{"compound": "4H-SiC(0001):OH (1 OH per top Si)", "system": "band of the Si-O stretch of OH bonded to Hf and Si (2 modes per cell) at the reacting site after the step O-H* + HfCl4 → O-HfCl3* + HCl, 1.0 nm² cell", "method": "rev-vdW-DF2", "remark": "an idealized termination; the product may have lower forms", "intensity-weighted average harmonic wavenumber [cm⁻¹]": 743}
{"compound": "cyclo[C(CH2)CHCHCHCH] species on the Al-terminated (110) face of D0₂₃-ZrAl3", "method": "r²SCAN+rVV10//rev-vdW-DF2", "remark": "the same calculation in rev-vdW-DF2 missed its lab check on binding energies", "Gibbs adsorption energy within the harmonic approximation at 200 °C and 10 Pa [eV]": -0.83, "Gibbs adsorption energy within the harmonic approximation at 300 °C and 10 Pa [eV]": -0.56, "Gibbs adsorption energy within the harmonic approximation at 400 °C and 10 Pa [eV]": -0.31}
{"compound": "zirconium disilicide", "space_group": "Cmcm", "system": "unsupported (010) film with a thickness of 1.73 nm, made, 11 atomic layers, both faces Si-terminated and cut 2.14 Å above the next Zr layer", "method": "RPBE on rescaled r²SCAN geometries", "electronic density of states at the Fermi energy, N(E_F) [states/(eV atom)]": 0.491}
{"compound": "a-In–Ga–Zn–O with cation ratio In:Ga:Zn = 1:3:6", "system": "O atom (bonded to 1 In and 2 Ga; to 1 In, 1 Ga and 1 Zn without the defect; 1.63 Å from the defect) at an O vacancy (charge +2; the missing O was bonded to 2 Ga and 1 Zn; nearest metals Ga at 1.8 Å, Zn at 1.9 Å, Ga at 2.7 Å, In at 3.1 Å and Zn at 3.1 Å)", "method": "r²SCAN", "remark": "such values missed their lab check; a learned potential made the glass", "¹⁷O quadrupolar coupling constant C_Q [MHz]": 5.40, "electric field gradient asymmetry parameter": 0.41}
{"compound": "beta-silicon nitride", "system": "silicon-on-nitrogen antisite paired with a magnesium substitutional on silicon (Si_N–Mg_Si), in its lowest form at each charge", "method": "r²SCAN", "remark": "not checked against measurements", "lowest principal value of the elastic dipole tensor for q = +3, E_F = E_VBM (positive = expansive) [eV]": -12.0, "middle principal elastic dipole moment at charge +3, Fermi level at VBM (sign convention: positive expands the crystal) [eV]": 1.2, "maximum eigenvalue of the elastic dipole tensor P_ij for q = +3 and E_F = E_VBM (positive = expansive) [eV]": 16.1}
{"compound": "monoclinic HfO2", "space_group": "P21/c", "system": "Nb on Hf's site next to Sn on Hf's site, charge 0, spin 1/2, about C1 symmetry, nucleus: Hf with 7 O at 2.05 to 2.26 Å, 4.04 Å from the atom with the most spin", "method": "DD-PBE0 on HSE06 geometries", "N↑ − N↓ in the atom's Voronoi cell [electrons]": 0.004}
{"compound": "(2×2)-O/Ru(0001) (0.25 ML, hcp hollow)", "system": "intact adsorbed MeNH2, coverage 0.99 per nm²", "method": "r²SCAN on r²SCAN+rVV10 geometries", "work function Φ of the adsorbate/substrate system [eV]": 4.32}
{"compound": "α-cristobalite SiO2(101) surface with 4.9 single silanol groups per nm²", "system": "band of the C-C stretch of CH2 bonded to C and Si (mixed with the C-C stretch of CH3 bonded to C; rock of CH3 bonded to C; one mode per cell) at the reacting site after the step O-H* + Si(nPr)Cl3 → O-Si(nPr)Cl2* + HCl, 1.6 nm² cell", "method": "r²SCAN+rVV10", "remark": "not checked against measurements; the product may have lower forms", "infrared intensity I_⊥ (per cell, field perpendicular to the surface plane) [km/mol]": 0.0}
{"compound": "Si(111)-2×2 with adatoms plus rest atoms, clean", "system": "Ga atom (in C2H6Ga; bonded to 2 C, and to Si of the surface) of reacted GaMe3 (split into C2H6Ga (on Si) and CH3 (on Si)), coverage 0.65 per nm²", "method": "HSE06 ΔSCF on r²SCAN+rVV10 geometries", "remark": "not checked against measurements; the real surface's full reconstruction is left out; other products may be lower", "Ga 2p3/2 binding energy shift relative to Ga bonded to 3 C in gas-phase trimethylgallium [eV]": -1.11}
{"compound": "zincblende Si0.5Ge0.5", "system": "oxygen interstitial paired with a phosphorus substitutional on germanium (O_i–P_Ge), an ordered alloy, charge -1, C2v symmetry, atom: the defect's O, with 2 Si as neighbours", "method": "r²SCAN", "largest principal self-force constant with all other atoms frozen [eV/Å²]": 25.0, "on-site IFC (intermediate axis, other atoms fixed) [eV/Å²]": 12.1, "self-force constant along the softest principal axis with the rest of the lattice frozen [eV/Å²]": 2.95}
{"compound": "unfunctionalized AlN(10-10)", "system": "ordered monolayer of the carboxylic acid C13H26O2 (R-COOH → RCOO* + H*, R = dodecyl, H* on a surface anion), 3.24 molecules per nm², 1 per cell", "method": "BEEF-vdW on rev-vdW-DF2 geometries", "remark": "not checked against measurements", "energy of reaction per attached molecule starting from the unfunctionalised substrate and the gas (negative if downhill) [eV]": -5.14}
{"compound": "CH2OH adsorbed on Mo(110) precovered with 8.9 Cl per nm²", "system": "1.12 nm² cell", "method": "RPBE//rev-vdW-DF2", "remark": "the same calculation in rev-vdW-DF2 missed its lab check on clean surfaces; the layer rearranges into a higher form than its reference, and a lower one may exist", "ΔE_f (vs. CH4(g), H2O(g), H2(g)) [eV]": 3.42, "shift in adsorption energy vs. the clean surface (positive if weaker) [eV]": 2.09}
{"compound": "Mo/o-Hf0.5Zr0.5O2/Mo stack in short circuit ((001)-oriented Pca2_1 film, (110)-oriented metal)", "system": "8 cation planes thick, ordered alloy, bcc Mo strained to fit the film, abrupt single-domain model, polarization counted from cubic fluorite, with W in place of all the outermost cations and 1 O added for each outermost cation at its top interface, polarized away from the top interface", "method": "r²SCAN+rVV10", "remark": "not checked against measurements; the film became distorted at an interface", "out-of-plane electric field in the film (negative when opposite to the polarization) [MV/cm]": -5.6}
{"compound": "Si-Ge bond breaking by acid hydrolysis (H3O⁺, aqueous) in the SiH2(OH)-GeH3 cluster model of SiGe", "system": "3 further explicit waters, etchant at 1 mol/L, direct path with no adduct", "method": "PBE0-D3(BJ)/SMD//B3LYP-D4", "remark": "this method missed its lab check; probably too high, as the hydronium must stay beside the bond", "reactant-complex free energy at 25 °C, referenced to the free reactants [kJ mol⁻¹]": 24.6, "TS1 Gibbs energy at 25 °C referenced to the separated reactants (silicon–oxygen bond formation, silicon–germanium bond cleavage and hydrogen transfer) [kJ mol⁻¹]": 130.6, "G(intermediate) − G(separated reactants) at 25 °C (bond broken, new group on the center) [kJ mol⁻¹]": 111.3, "ΔG_PC relative to isolated reactants (T = 25 °C) [kJ mol⁻¹]": -39.5}
{"compound": "beta-Ga2O3", "space_group": "C2/m", "system": "Pd on Ga's site, on the Ga site with 6 O neighbours at a mean 2.00 Å, net spin 1 μB at charge 0 and 2 μB at charge -1", "method": "DD-r²SCAN", "remark": "the host also self-traps holes; such barriers missed their lab check, and real ones can be far lower", "Marcus barrier for valence-band hole capture by the -1 charge state [eV]": 0.87}
{"compound": "amorphous GaZnO_x (Ga/Zn = 1/1)", "system": "O atom (bonded to 2 Ga and 2 Zn at 1.86 to 2.14 Å), defect-free, quenched sample 4", "method": "LAK on r²SCAN geometries", "remark": "such values missed their lab check; a learned potential made the glass", "¹⁷O quadrupolar coupling constant C_Q [MHz]": -2.08}